amorphous oxide with a metal composition of In:Ga:Zn = 2:1:3, Zn atom (bonded to 3 O; 3.08 Å from the defect) at interstitial H (charge +1; as a hydroxyl; nearest metals Zn at 2.4 Å, Zn at 2.4 Å, In at 2.5 Å, In at 2.6 Å and In at 2.7 Å) / r²SCAN (remark: such values missed their lab check; a learned potential made the glass) / quadrupole coupling C_Q of ⁶⁷Zn 48.1 MHz / field-gradient asymmetry η 0.48
amorphous oxide with a metal composition of In:Ga:Zn = 1:3:6, Zn atom (bonded to 4 O; 3.18 Å from the defect) at an O vacancy (charge +2; the missing O was bonded to 1 Ga and 3 Zn; nearest metals Zn at 2.0 Å, Zn at 2.0 Å, Ga at 2.2 Å, Zn at 2.8 Å and Ga at 3.0 Å) / LAK on r2SCAN geometries (remark: such values missed their lab check; a learned potential made the glass; includes a lasting rearrangement of the glass) / quadrupole coupling C_Q of ⁶⁷Zn -19.2 MHz
amorphous In-Zn-O with In:Zn = 1:3, Zn atom (bonded to 4 O; 2.44 Å from the defect) at two interstitial H from a split H2 (charge 0; as one H on metal and a hydroxyl; the metals nearest to either H are Zn at 1.6 Å, Zn at 2.3 Å, Zn at 2.4 Å, Zn at 2.4 Å and Zn at 2.6 Å) / HSE06 on r2SCAN geometries (remark: such values missed their lab check; a learned potential made the glass) / quadrupole coupling C_Q of ⁶⁷Zn -14.6 MHz
amorphous Ga-Zn oxide (Ga:Zn = 1:2), Zn atom (bonded to 4 O; 2.48 Å from the defect) at interstitial H (charge +1; as a hydroxyl; nearest metals Zn at 2.5 Å, Ga at 2.5 Å, Zn at 2.6 Å, Zn at 2.9 Å and Zn at 3.1 Å) / r²SCAN (remark: such values missed their lab check; a learned potential made the glass) / quadrupole coupling C_Q of ⁶⁷Zn 28.6 MHz / field-gradient asymmetry η 0.23
amorphous oxide with a metal composition of In:Ga:Zn = 2:1:2, Zn atom (bonded to 4 O; 2.82 Å from the defect) at interstitial H (charge -1; as H on metal; nearest metals In at 1.8 Å, Zn at 1.9 Å, Ga at 2.7 Å, Zn at 2.8 Å and In at 3.6 Å) / LAK on r2SCAN geometries (remark: such values missed their lab check; a learned potential made the glass; usually not the lowest form at this charge; includes a lasting rearrangement of the glass; the sign means little, as η is near 1) / quadrupole coupling C_Q of ⁶⁷Zn 22.1 MHz
amorphous In-Zn-O with In:Zn = 2:1, Zn atom (bonded to 4 O; 3.67 Å from the defect) at an O vacancy holding one H (charge -1; as H on metal; the missing O was bonded to 2 In and 2 Zn; nearest metals Zn at 1.8 Å, In at 1.8 Å, Zn at 2.3 Å, In at 2.3 Å and Zn at 3.3 Å) / HSE06 on r2SCAN geometries (remark: such values missed their lab check; a learned potential made the glass; the structure isn't a minimum in HSE06; it may ionize in a larger cell; metals trap two of the electrons, and in HSE06 such forms are almost never as stable as charge +1) / quadrupole coupling C_Q of ⁶⁷Zn -21.1 MHz
amorphous In-Zn-O with In:Zn = 1:5, Zn atom (bonded to 4 O; 3.72 Å from the defect) at an O vacancy (charge 0; the missing O was bonded to 1 In and 3 Zn; nearest metals Zn at 1.3 Å, Zn at 1.5 Å, Zn at 2.1 Å, In at 2.6 Å and In at 3.4 Å) / r²SCAN (remark: such values missed their lab check; a learned potential made the glass; includes a lasting rearrangement of the glass) / quadrupole coupling C_Q of ⁶⁷Zn 20.0 MHz / field-gradient asymmetry η 0.53
amorphous Ga-Zn-O with Ga:Zn = 2:1, Zn atom (bonded to 4 O; 3.93 Å from the defect) at an O vacancy holding two H (charge +2; as one H on metal and a hydroxyl; the missing O was bonded to 2 Ga and 2 Zn; nearest metals Ga at 1.7 Å, Ga at 2.3 Å, Zn at 2.4 Å, Zn at 2.5 Å and Ga at 3.5 Å) / r²SCAN (remark: such values missed their lab check; a learned potential made the glass) / quadrupole coupling C_Q of ⁶⁷Zn 20.5 MHz / field-gradient asymmetry η 0.61
amorphous In-Zn-O with In:Zn = 1:2, Zn atom (bonded to 4 O at 1.90 to 2.14 Å), quenched structure 5, no defects / LAK on r2SCAN geometries (remark: such values missed their lab check; a learned potential made the glass) / quadrupole coupling C_Q of ⁶⁷Zn 26.2 MHz
amorphous In-Ga-Zn oxide (In:Ga:Zn = 3:2:1), Zn atom (bonded to 5 O; 3.83 Å from the defect) at an O vacancy holding two H (charge 0; as two H on metals; the missing O was bonded to 2 In, 1 Ga and 1 Zn; nearest metals Zn at 1.7 Å, Ga at 2.0 Å, In at 2.8 Å, In at 2.8 Å and In at 3.2 Å) / HSE06 on r2SCAN geometries (remark: such values missed their lab check; a learned potential made the glass; includes a lasting rearrangement of the glass) / quadrupole coupling C_Q of ⁶⁷Zn -23.7 MHz
amorphous Ga-Zn oxide (Ga:Zn = 1:1), Zn atom (bonded to 5 O at 1.98 to 2.25 Å), defect-free, quenched sample 4 / r2SCAN with semicore states (remark: such values missed their lab check; a learned potential made the glass) / quadrupole coupling C_Q of ⁶⁷Zn 14.0 MHz
amorphous Ga-Zn-O with Ga:Zn = 1:5, Zn atom (bonded to 4 O; 3.42 Å from the defect) at an O vacancy holding two H (charge +2; as one H on metal and a hydroxyl; the missing O was bonded to 2 Ga and 1 Zn; nearest metals Ga at 1.7 Å, Zn at 2.0 Å, Ga at 2.9 Å, Zn at 3.0 Å and Ga at 3.3 Å) / LAK on r2SCAN geometries (remark: such values missed their lab check; a learned potential made the glass; the sign means little, as η is near 1) / quadrupole coupling C_Q of ⁶⁷Zn 21.7 MHz